{"formula": "Cs4AsI", "sg": "R-3m", "case": "Ge substituting for As, 1 in 4", "xc": "DFT-r2SCAN", "remark": "doubtful", "unit-cell edge length c [Å]": 30.36}
{"formula": "2H-NbSe2", "sg": "P63/mmc", "case": "Sc substituting for Nb, 12.5% Sc", "xc": "r2SCAN+D3(BJ)", "remark": "doubtful: a label or description may not fit the structure that was computed", "unit-cell edge length c [Å]": 12.88}
{"formula": "PtAlO4", "sg": "I41md", "case": "S substituting for O (next to 2 Al and 1 Pt), 1 in 16", "xc": "DFT-r2SCAN", "unit-cell edge length c [Å]": 6.044, "mean distance between the dopant and its 3 nearest neighbours [Å]": 2.205, "relative variation of the volume per atom [%]": 4.751}
{"formula": "SnRb2Te5", "sg": "Fmmm, orthorhombic", "case": "Sb substitutional on Te (6-fold site), 1 of 20 replaced", "xc": "DFT-r2SCAN", "unit-cell edge length c [Å]": 15.82, "mean distance between the dopant and its 2 nearest neighbours [Å]": 2.837, "relative variation of the volume per atom [%]": 1.025}
{"formula": "Ruddlesden–Popper TiNdNaO4", "sg": "P4/nmm, tetragonal", "case": "Cl substitutional on O (4-fold site), x_Cl = 6.25%", "xc": "DFT-PBEsol", "unit-cell edge length c [Å]": 12.38, "mean distance between the dopant and its 2 nearest neighbours [Å]": 2.364, "relative variation of the volume per atom [%]": 7.169}
{"formula": "Sn4CoSc", "sg": "Fmmm, orthorhombic", "xc": "DFT-r2SCAN", "unit-cell edge length c [Å]": 12.75}
{"formula": "VO2(R)", "case": "Si substitutional on O, x_Si = 12.5%", "xc": "DFT-PBEsol", "remark": "doubtful: the cells may differ in a second way, such as a distortion that only some of them made, so their differences needn't come from the stated change", "unit-cell edge length c [Å]": 2.996, "mean distance between the dopant and its 3 nearest neighbours [Å]": 1.727, "relative variation of the volume per atom [%]": 14.31}
{"formula": "K2NiF4-type RuSr2O4", "case": "Cl substitutional on O (next to 2 Ru), x_Cl = 12.5%", "xc": "DFT-r2SCAN", "unit-cell edge length c [Å]": 12.82, "mean distance between the dopant and its 2 nearest neighbours [Å]": 2.320, "relative variation of the volume per atom [%]": 11.48}
{"formula": "Ni5Sb2", "sg": "P-1, triclinic", "case": "Au substitutional on Ni (site 3 of 4), 1 of 20 replaced", "xc": "DFT-r2SCAN", "remark": "doubtful: a label or description may not fit the structure that was computed", "unit-cell edge length c [Å]": 7.063}
{"formula": "chalcopyrite GaAgSe2", "sg": "I-42d, tetragonal", "case": "C substitutional on Se, 1 of 16 replaced", "xc": "DFT-HSE06", "unit-cell edge length c [Å]": 10.92, "mean distance between the dopant and its 4 nearest neighbours [Å]": 2.074, "relative variation of the volume per atom [%]": -4.127}
{"formula": "alpha-cristobalite GeO2", "case": "Se substitutional on O, 1 of 16 replaced", "xc": "DFT-HSE06", "unit-cell edge length c [Å]": 7.361, "mean distance between the dopant and its 2 nearest neighbours [Å]": 2.306, "relative variation of the volume per atom [%]": 7.471}
{"formula": "ZrP2S6", "sg": "P42/m, tetragonal", "case": "Pb substitutional on P, 1 of 8 replaced", "xc": "DFT-r2SCAN", "unit-cell edge length c [Å]": 9.496, "mean distance between the dopant and its 4 nearest neighbours [Å]": 2.610, "relative variation of the volume per atom [%]": 6.457}
{"formula": "RhIrLa2P2O2", "sg": "P-4m2, tetragonal", "case": "In substitutional on Rh, 1 of 4 replaced", "xc": "DFT-r2SCAN", "remark": "doubtful", "unit-cell edge length c [Å]": 8.526}
{"formula": "HgCaGe", "sg": "P4/nmm, tetragonal", "xc": "DFT-r2SCAN", "remark": "doubtful", "unit-cell edge length c [Å]": 7.150}
{"formula": "Ga4Au3Sr2Sb", "sg": "C222, orthorhombic", "case": "Al substitutional on Ga (site 2 of 3), 1 of 12 replaced", "xc": "DFT-PBEsol", "unit-cell edge length c [Å]": 10.98, "mean distance between the dopant and its 4 nearest neighbours [Å]": 2.581, "relative variation of the volume per atom [%]": -0.192}
{"formula": "Sn6SiO8", "sg": "I-4m2, tetragonal", "case": "Se substitutional on Sn, 1 of 12 replaced", "xc": "DFT-r2SCAN", "unit-cell edge length c [Å]": 9.427, "mean distance between the dopant and its 2 nearest neighbours [Å]": 1.814, "relative variation of the volume per atom [%]": -1.522}
{"formula": "ZnCu6O8", "sg": "I4/mmm, tetragonal", "case": "Se substitutional on O, 1 of 16 replaced", "xc": "DFT-r2SCAN", "unit-cell edge length c [Å]": 9.195, "mean distance between the dopant and its 3 nearest neighbours [Å]": 2.219, "relative variation of the volume per atom [%]": 5.736}
{"formula": "TiInNaF6", "sg": "P312, trigonal", "xc": "DFT-HSE06", "remark": "doubtful: two programs disagree under PBEsol", "unit-cell edge length c [Å]": 5.739}
{"formula": "SnMnTl2Te4", "sg": "I-42m, tetragonal", "case": "Mg substitutional on Tl, 1 of 8 replaced", "xc": "DFT-r2SCAN", "remark": "not the ground state", "unit-cell edge length c [Å]": 7.193, "mean distance between the dopant and its 10 nearest neighbours [Å]": 3.509, "relative variation of the volume per atom [%]": 0.047}
{"formula": "Nb5Te4", "sg": "I4/m, tetragonal", "case": "Al substitutional on Nb (7-fold site), x_Al = 20%", "xc": "DFT-r2SCAN", "unit-cell edge length c [Å]": 3.774, "mean distance between the dopant and its 7 nearest neighbours [Å]": 2.824, "relative variation of the volume per atom [%]": 1.916}
{"formula": "chalcopyrite MgSiP2", "case": "Hf substitutional on Mg, 1 of 10 replaced", "xc": "DFT-r2SCAN", "remark": "doubtful: two programs disagree under PBEsol", "unit-cell edge length c [Å]": 10.24}
{"formula": "SrH12O6Cl2", "sg": "P321, trigonal", "case": "Te substitutional on Cl, 1 of 4 replaced", "xc": "DFT-HSE06", "remark": "doubtful: two programs disagree under PBEsol", "unit-cell edge length c [Å]": 4.198}
{"formula": "chalcopyrite GaAgS2", "sg": "I-42d, tetragonal", "xc": "DFT-r2SCAN", "remark": "doubtful: two programs disagree under PBEsol", "unit-cell edge length c [Å]": 10.39, "experiment": "c = 10.28 Å"}
{"formula": "TlHCl2", "sg": "P21/m, monoclinic", "xc": "r2SCAN+rVV10", "remark": "doubtful", "unit-cell edge length c [Å]": 9.356, "avg. interlayer spacing [Å]": 9.258}